Computed values

Task: estimate the r2SCAN meta-GGA result for an In atom (bonded to 5 O and 1 H; to 6 O without the defect; 1.89 Å from the defect) at an O vacancy holding one H (charge +1; as H on metal; the missing O was bonded to 2 In, 1 Ga and 1 Zn; nearest metals In at 2.1 Å, Zn at 2.2 Å, Ga at 2.2 Å, In at 2.8 Å and Ga at 3.3 Å) in amorphous InGaZnO4 (cooled at 3 K/ps) (remark: not checked against measurements; a learned potential made the glass; includes a lasting rearrangement of the glass; without the cell's charged background, about 0.2 eV higher per unit of positive charge; with the core hole its sign may differ).
Answer: initial-state In 1s binding-energy shift (relative to its element's mean in the defect-free film) -0.15 eV and initial-state In 1s binding-energy shift (relative to the same atom without the defect) -0.09 eV

Q: What does r2SCAN meta-GGA give for an In atom (neighbours O at 2.08, 2.11, 2.11, 2.15 and 2.20 Å; nearest metal In at 3.21 Å) in amorphous In-Ga-Zn-O (In:Ga:Zn = 1:3:2) (no defects, quench #7) (remark: not checked against measurements; a learned potential made the glass)?
A: The initial-state In 1s binding-energy shift (relative to its element's mean in the defect-free film) is -0.45 eV.

Q: What does r2SCAN meta-GGA give for an In atom (bonded to 6 O; 3.86 Å from the defect) at interstitial H (charge -1; as a hydroxyl; nearest metals Zn at 2.3 Å, Ga at 2.5 Å, Zn at 2.6 Å, In at 2.8 Å and Zn at 2.9 Å) in amorphous In-Ga-Zn-O (In:Ga:Zn = 4:2:3) (remark: not checked against measurements; a learned potential made the glass; it may ionize in a larger cell; metals trap two of the electrons, and in HSE06 such forms are almost never as stable as charge +1; includes a lasting rearrangement of the glass; without the cell's charged background, about 0.2 eV higher per unit of positive charge; with the core hole its sign may differ)?
A: The initial-state In 1s binding-energy shift (relative to its element's mean in the defect-free film) is 0.00 eV and the initial-state In 1s binding-energy shift (relative to the same atom without the defect) is -0.14 eV.

Q: What does r2SCAN meta-GGA give for an In atom (bonded to 6 O; to 5 O without the defect; 2.71 Å from the defect) at interstitial H (charge +1; as a hydroxyl; nearest metals In at 2.5 Å, In at 2.7 Å, In at 2.7 Å, In at 2.9 Å and In at 3.2 Å) in amorphous In-Ga oxide (In:Ga = 3:1) (remark: not checked against measurements; a learned potential made the glass; without the cell's charged background, about 0.2 eV higher per unit of positive charge; with the core hole its sign may differ)?
A: The initial-state In 1s binding-energy shift (relative to its element's mean in the defect-free film) is -0.03 eV and the initial-state In 1s binding-energy shift (relative to the same atom without the defect) is 0.13 eV.

Q: What does r2SCAN meta-GGA give for an In atom (neighbours O at 2.04, 2.12, 2.23 and 2.28 Å; H at 1.86 Å; nearest metal Zn at 3.09 Å; 1.86 Å from the defect) at an O vacancy holding two H (charge 0; as two H on metals; the missing O was bonded to 3 In and 1 Zn; nearest metals In at 1.9 Å, In at 2.5 Å, In at 2.5 Å, Zn at 2.6 Å and In at 3.6 Å) in amorphous In-Ga-Zn oxide (In:Ga:Zn = 5:1:3) (remark: not checked against measurements; a learned potential made the glass; with the core hole its sign may differ)?
A: The initial-state In 1s binding-energy shift (relative to its element's mean in the defect-free film) is 0.50 eV and the initial-state In 1s binding-energy shift (relative to the same atom without the defect) is 0.25 eV.

Q: What does r2SCAN meta-GGA give for an In atom (bonded to 5 O; 3.20 Å from the defect) at interstitial H (charge -1; as H on metal; nearest metals Zn at 1.6 Å, Zn at 1.7 Å, Zn at 2.7 Å, Zn at 2.8 Å and In at 2.8 Å) in amorphous oxide of In and Zn in the atomic ratio 1:5 (remark: not checked against measurements; a learned potential made the glass; usually not the lowest form at this charge; without the cell's charged background, about 0.2 eV higher per unit of positive charge; with the core hole its sign may differ)?
A: The initial-state In 1s binding-energy shift (relative to its element's mean in the defect-free film) is 0.14 eV and the initial-state In 1s binding-energy shift (relative to the same atom without the defect) is -0.32 eV.

Q: What does r2SCAN meta-GGA give for an In atom (bonded to 6 O; 2.66 Å from the defect) at interstitial H (charge -1; as H on metal; nearest metals Ga at 1.7 Å, Ga at 1.8 Å, In at 2.7 Å, Zn at 3.0 Å and Ga at 3.3 Å) in amorphous In-Ga-Zn-O (In:Ga:Zn = 2:1:2) (remark: not checked against measurements; a learned potential made the glass; usually not the lowest form at this charge; without the cell's charged background, about 0.2 eV higher per unit of positive charge; with the core hole its sign may differ)?
A: The initial-state In 1s binding-energy shift (relative to its element's mean in the defect-free film) is -0.11 eV and the initial-state In 1s binding-energy shift (relative to the same atom without the defect) is -0.09 eV.

Task: estimate the r2SCAN meta-GGA result for an In atom (bonded to 5 O; 2.57 Å from the defect) at interstitial H (charge +1; as a hydroxyl; nearest metals Zn at 2.3 Å, Zn at 2.4 Å, In at 2.6 Å, In at 2.6 Å and In at 2.8 Å) in amorphous In-Ga-Zn-O (In:Ga:Zn = 3:1:2) (remark: not checked against measurements; a learned potential made the glass; without the cell's charged background, about 0.2 eV higher per unit of positive charge; with the core hole its sign may differ).
Answer: initial-state In 1s binding-energy shift (relative to its element's mean in the defect-free film) -0.03 eV and initial-state In 1s binding-energy shift (relative to the same atom without the defect) -0.26 eV

Q: What does r2SCAN meta-GGA give for an In atom (with a share of the trapped electrons; neighbours O at 2.18, 2.22, 2.24, 2.30 and 2.63 Å; nearest metal In at 3.15 Å; 1.86 Å from the defect) at an O vacancy (charge 0; the missing O was bonded to 2 In and 1 Zn; nearest metals In at 1.7 Å, In at 1.9 Å, Zn at 2.1 Å, In at 3.4 Å and In at 3.5 Å) in amorphous In-Ga-Zn-O (In:Ga:Zn = 10:1:1) (remark: not checked against measurements; a learned potential made the glass; it may ionize in a larger cell; with the core hole its sign may differ)?
A: The initial-state In 1s binding-energy shift (relative to its element's mean in the defect-free film) is 0.53 eV and the initial-state In 1s binding-energy shift (relative to the same atom without the defect) is 0.55 eV.

Q: What does r2SCAN meta-GGA give for an In atom (bonded to 5 O; 3.75 Å from the defect) at interstitial H (charge -1; as H on metal; nearest metals In at 1.8 Å, Ga at 2.7 Å, In at 2.9 Å, Ga at 3.3 Å and Ga at 3.7 Å) in amorphous In-Ga-Zn-O (In:Ga:Zn = 2:2:1) (remark: not checked against measurements; a learned potential made the glass; usually not the lowest form at this charge; includes a lasting rearrangement of the glass; without the cell's charged background, about 0.2 eV higher per unit of positive charge; with the core hole its sign may differ)?
A: The initial-state In 1s binding-energy shift (relative to its element's mean in the defect-free film) is 0.08 eV and the initial-state In 1s binding-energy shift (relative to the same atom without the defect) is 0.14 eV.

Q: What does r2SCAN meta-GGA give for an In atom (neighbours O at 2.06, 2.10, 2.20 and 2.28 Å; H at 1.80 Å; nearest metal Zn at 2.97 Å; 1.8 Å from the defect) at an O vacancy holding one H (charge +1; as H on metal; the missing O was bonded to 2 In and 2 Zn; nearest metals Zn at 2.0 Å, In at 2.3 Å, Zn at 2.4 Å, In at 2.5 Å and Zn at 2.9 Å) in amorphous In-Ga-Zn oxide (In:Ga:Zn = 5:1:6) (remark: not checked against measurements; a learned potential made the glass; without the cell's charged background, about 0.2 eV higher per unit of positive charge; with the core hole its sign may differ)?
A: The initial-state In 1s binding-energy shift (relative to its element's mean in the defect-free film) is 0.29 eV and the initial-state In 1s binding-energy shift (relative to the same atom without the defect) is 0.12 eV.

Q: What does r2SCAN meta-GGA give for an In atom (bonded to 6 O; to 5 O without the defect; 3.03 Å from the defect) at interstitial H (charge -1; as a hydroxyl; nearest metals Ga at 2.4 Å, In at 2.7 Å, In at 2.7 Å, In at 2.8 Å and In at 2.8 Å) in amorphous In-Ga-Zn-O (In:Ga:Zn = 2:1:1) (remark: not checked against measurements; a learned potential made the glass; metals trap two of the electrons, and in HSE06 such forms are almost never as stable as charge +1; without the cell's charged background, about 0.2 eV higher per unit of positive charge; with the core hole its sign may differ)?
A: The initial-state In 1s binding-energy shift (relative to its element's mean in the defect-free film) is -0.33 eV and the initial-state In 1s binding-energy shift (relative to the same atom without the defect) is -0.47 eV.

Task: estimate the r2SCAN meta-GGA result for an In atom (bonded to 6 O; 2.66 Å from the defect) at interstitial H (charge +1; as a hydroxyl; nearest metals Zn at 2.4 Å, Zn at 2.4 Å, Zn at 2.4 Å, In at 2.5 Å and In at 2.7 Å) in amorphous In-Zn oxide (In:Zn = 1:3) (remark: not checked against measurements; a learned potential made the glass; without the cell's charged background, about 0.2 eV higher per unit of positive charge; with the core hole its sign may differ).
Answer: initial-state In 1s binding-energy shift (relative to its element's mean in the defect-free film) 0.53 eV and initial-state In 1s binding-energy shift (relative to the same atom without the defect) 0.20 eV

Task: estimate the r2SCAN meta-GGA result for an In atom (bonded to 5 O; 2.74 Å from the defect) at interstitial H (charge -1; as a hydroxyl; nearest metals Zn at 2.4 Å, Zn at 2.6 Å, Zn at 2.6 Å, Ga at 2.7 Å and In at 2.7 Å) in amorphous In-Ga-Zn-O (In:Ga:Zn = 1:1:4) (remark: not checked against measurements; a learned potential made the glass; the structure isn't a minimum in HSE06; it may ionize in a larger cell; metals trap two of the electrons, and in HSE06 such forms are almost never as stable as charge +1; without the cell's charged background, about 0.2 eV higher per unit of positive charge; with the core hole its sign may differ).
Answer: initial-state In 1s binding-energy shift (relative to its element's mean in the defect-free film) 0.03 eV and initial-state In 1s binding-energy shift (relative to the same atom without the defect) -0.02 eV

Q: What does r2SCAN meta-GGA give for an In atom (with a share of the trapped electrons; neighbours O at 2.10, 2.10, 2.12 and 2.13 Å; nearest metal In at 2.93 Å; 2.44 Å from the defect) at an O vacancy (charge 0; the missing O was bonded to 2 In and 1 Ga; nearest metals In at 2.0 Å, In at 2.4 Å, Ga at 2.6 Å, Zn at 3.1 Å and In at 3.8 Å) in amorphous In-Ga-Zn-O (In:Ga:Zn = 1:1:2) (remark: not checked against measurements; a learned potential made the glass; with the core hole its sign may differ)?
A: The initial-state In 1s binding-energy shift (relative to its element's mean in the defect-free film) is -0.23 eV and the initial-state In 1s binding-energy shift (relative to the same atom without the defect) is 0.27 eV.

Q: What does r2SCAN meta-GGA give for an In atom (bonded to 6 O; 2.56 Å from the defect) at interstitial H (charge -1; as a hydroxyl; nearest metals In at 2.6 Å, Zn at 2.7 Å, In at 2.8 Å, Zn at 2.8 Å and Zn at 2.9 Å) in amorphous oxide of In and Zn in the atomic ratio 1:2 (remark: not checked against measurements; a learned potential made the glass; metals trap two of the electrons, and in HSE06 such forms are almost never as stable as charge +1; includes a lasting rearrangement of the glass; without the cell's charged background, about 0.2 eV higher per unit of positive charge; with the core hole its sign may differ)?
A: The initial-state In 1s binding-energy shift (relative to its element's mean in the defect-free film) is -0.17 eV and the initial-state In 1s binding-energy shift (relative to the same atom without the defect) is -0.12 eV.